Simulation summary

When GaPbIO6 (P312, no. 149) (+1% (0001) biaxial strain, out-of-plane dimension fixed) is calculated with evGW0@r2SCAN, the theoretical minimum direct band gap is 4.582 eV.
When TiNbSiC (P6_3mc, no. 186) is calculated with GGA-PBEsol, the electronic DOS in a window of about ±0.2 eV centered on the Fermi energy is 0.408 states/eV per atom, the isotropic shear modulus μ (Hill approximation) is 101.0 GPa, the Hill-averaged Young's modulus is 259.3 GPa, the elastic stiffness constant C11 is 282.9 GPa, the elastic stiffness constant C12 is 147.7 GPa and the elastic stiffness constant C13 is 148.5 GPa.
When ordered ZrS0.5Se0.5Te (P3m1, no. 156) is calculated with rVV10, the elastic stiffness constant C33 is 39.52 GPa, the elastic stiffness constant C44 is 10.43 GPa and the Poisson's ratio νH in the Hill approximation is 0.258.
When scandium(III) telluride (C2/c, no. 15) is calculated with r2SCAN+rVV10, the theoretical bandgap energy is 0.25 eV.
When HfTi2SiC4 (P3m1, no. 156) is calculated with DD-RSH-CAM, the theoretical bandgap energy is 1.26 eV.
We ran GGA-PBEsol on Ba3Sr3P3ICl2 (Cm, no. 8) (-3.6% equibiaxial strain in (001)) (remark: without LO-TO splitting) and found that its highest phonon wavenumber at q = 0 (without LO–TO splitting) is 262 1/cm.
We ran GGA-PBEsol on ScMo2Si2 (P4/mbm, no. 127) and found that its elastic stiffness constant C33 is 337.4 GPa, its elastic stiffness constant C44 is 113.9 GPa, its Poisson's ratio νH in the Hill approximation is 0.266, its vL (polycrystal) is 7.047 km s⁻¹, its vt (polycrystal) is 3.979 km s⁻¹ and its θD^el is 534.1 K.
When CaH2CdO2Cl2 (P3m1, no. 156) is calculated with BEEF-vdW, the bulk modulus K is 26 GPa.